crystal	symmetry	system	method	remark	result
tetragonal (P42/nmc) Hf0.5Zr0.5O2 with Al on 3.12% of the cation sites, Y on 3.12% of the cation sites and compensating vacancies on 1.56% of the O sites	-	stress-free, one quasi-random Hf15Zr15AlYO63 cell	HSE06 on r2SCAN+rVV10 geometries	the same calculation in r2SCAN+rVV10 missed its lab check	ΔE vs. Pca2_1 16.7 meV per formula unit
aqueous conversion of [Zn(C3H6NO2)(H2O)4]⁺ (octahedral, singlet, ligand bound by 1 amine N and 1 carboxyl O) to [Zn(C3H6NO2)(H2O)3]⁺ (trigonal bipyramidal, singlet, ligand bound by 1 amine N and 1 carboxyl O)	-	balanced by liquid water; ligand, in any protonation state: L-alaninate	LC-ωPBE-D3(BJ)/SMD//B3LYP-D4 with no outer waters	not checked against measurements	standard free energy change ΔG° at 25 °C -0.4 kJ mol⁻¹
Ti-doped polar orthorhombic HfO2 (Pca2₁) with Ti on 6.25% of cation sites	-	(001) film at -3% biaxial strain, one quasi-random Hf30Ti2O64 cell, single domain, axis 1 the long one and 3 along the polarization as counted from fluorite	PBEsol	not checked against measurements	stiffness coefficient C44 93 GPa; stiffness coefficient C55 107 GPa; stiffness coefficient C66 159 GPa
α-Al2O3(0001) (hydroxylated, 15.3 μ-OH/nm²)	-	ordered monolayer of the aminosilane C12H29NSi (O-H* + R-SiMe2(NMe2) → O-SiMe2R* + HNMe2, R = octyl), 3.41 molecules per nm², 2 per cell	BEEF-vdW on rev-vdW-DF2 geometries	this kind of calculation missed its lab check; such changes were mostly too negative	work function change upon coating (vacuum level shift, no band bending) 0.53 eV
bare (010) surface of NiSi (space group Pnma, b < a and b < c)	-	C atom (bonded to O and Co, and to Si of the surface) of intact adsorbed CoCp(CO)2, coverage 0.89 per nm²	r2SCAN on r2SCAN+rVV10 geometries	the thin slab distorts; the surface is metastable, as it has a lower form; partly dissociated, with a bond stretched by over 18%; a bond of the surface opens	C Bader charge (ground state) 0.45 e; final-state Bader charge of C, including the core-hole charge -0.15 e; Bader electrons gained by the adsorbate upon core-hole creation (overestimates the charge transfer) 0.97
(3-dimethylaminopropyl)dimethylindium adsorbed on bare β-Ga2O3(010)	-	coverage 0.73 per nm², intact	ωB97M-V//r2SCAN+rVV10	not checked against measurements; partly dissociated, with a bond stretched by over 18%; the surface is metastable, as it has a lower form; at best metastable, as a reacted form is lower in r2SCAN+rVV10	adsorption energy, defined as E(adsorbate/surface) − E(surface) − E(free adsorbate) -3.35 eV
GaAs	-	interstitial Ti atom	HSE06	a lower state may be missing; this method missed its lab check on levels	emission FWHM at room temperature for electron capture in charge state +2 0.20 eV
clean Mo(110)	-	reaction Mo(PhEt)2 → C16H19Mo* + H* (by C-H scission; Mo(PhEt)2 = bis(ethylbenzene)molybdenum) at a full inhibitor layer of (dimethylamino)trimethylsilane (bound by SiMe3(NMe2) → SiC5H14N* + ½ H2; 2.0 per nm²), less one molecule per cell,, 1.54 nm² cell	rev-vdW-DF2//r2SCAN+rVV10	not checked against measurements	Ea from the adsorbed state 0.13 eV
Ta(CH3O)2(NH3)* → Ta(CH3O)(NH3)* + CH3O* on the N-terminated ε-TaN(10-11) surface	-	-	harmonic transition-state theory on RPBE//rev-vdW-DF2	-	log10 of the rate constant of the forward reaction in s⁻¹ at 200 °C 4.6; log10 of the rate constant of the forward reaction in s⁻¹ at 300 °C 6.2; log10 of the rate constant of the forward reaction in s⁻¹ at 400 °C 7.3; log10 of the site-normalized backward rate constant in s⁻¹ at unit coverages, 300 °C 3.8
HfCl4 on α-cristobalite SiO2(101) with 4.9 NH2/nm²	-	coverage 0.61 per nm², intact	r2SCAN+rVV10	the surface is metastable, as it has a lower form	minimum Hf-O distance between adsorbate Hf and surface O 2.58 Å; minimum Hf-N distance between adsorbate Hf and surface N 2.34 Å; shortest N-H···Cl hydrogen bond length, from surface H to acceptor Cl 2.58 Å; largest Hf-Cl bond length change upon adsorption 0.096 Å
In-Ga-Zn oxide (amorphous, 2:1:3 metal atomic ratio)	-	O atom (bonded to 1 In and 3 Zn; 3.74 Å from the defect) at interstitial H (charge -1; as a hydroxyl; nearest metals In at 2.5 Å, Zn at 2.7 Å, In at 2.8 Å, In at 2.8 Å and In at 3.1 Å)	HSE06 on r2SCAN geometries	such values missed their lab check; a learned potential made the glass; it may ionize in a larger cell; metals trap two of the electrons, and in HSE06 such forms are almost never as stable as charge +1; includes a lasting rearrangement of the glass; the sign means little, as η is near 1	¹⁷O NMR quadrupolar coupling parameter C_Q 2.15 MHz
dissociation of adsorbed CH3C(O)CHC(CH2)O into adsorbed CH2C(O)CHC(CH2)O and an adsorbed H atom on Si-terminated PtSi(011) (axes b < a < c)	-	-	rev-vdW-DF2	this method missed its lab check; the barrier may be too low, as DFT didn't follow the whole path	activation energy from the adsorbed reactant 0.65 eV
SiBr2I adsorbed on Si-terminated C54-TiSi2(111)	-	-	optB88-vdW//rev-vdW-DF2	the same calculation in rev-vdW-DF2 missed its lab check	formation energy referenced to gas-phase HBr, SiH4, HI and H2 -3.48 eV
reduced-density amorphous InGaZnO4 (ρ = 4.75 g cm⁻³)	-	O atom (bonded to 1 In and 2 Ga; 2.95 Å from the defect) at an O vacancy holding one H (charge -1; as H on metal; the missing O was bonded to 2 In and 1 Ga; nearest metals Ga at 1.7 Å, In at 2.6 Å, Ga at 3.2 Å, Zn at 3.3 Å and In at 3.5 Å)	r²SCAN	such values missed their lab check; a learned potential made the glass; it may ionize in a larger cell; metals trap two of the electrons, and in HSE06 such forms are almost never as stable as charge +1	¹⁷O NMR quadrupolar coupling parameter C_Q 5.50 MHz; electric field gradient asymmetry parameter 0.36
clean W(110)	-	TaCl5 adsorbed, 1.13 nm² cell	transition-state theory on r2SCAN+rVV10	-	Arrhenius desorption activation energy of the intact molecule at 250 °C 4.46 eV; log10 A (s⁻¹), molecular desorption, 250 °C 17.6; base-10 logarithm of the rate constant for desorption of the intact molecule in s⁻¹ at 150 °C -35.5; base-10 logarithm of the rate constant for desorption of the intact molecule in s⁻¹ at 250 °C -25.4; base-10 logarithm of the rate constant for desorption of the intact molecule in s⁻¹ at 350 °C -18.5; base-10 logarithm of the rate constant for desorption of the intact molecule in s⁻¹ at 450 °C -13.5
Ir	Fm-3m, cubic	Ru in solid solution	PBEsol on r2SCAN geometries	the same calculation in r2SCAN missed its lab check on differences between solutes	activation energy for vacancy-mediated diffusion at equilibrium, referenced to the most stable site 4.81 eV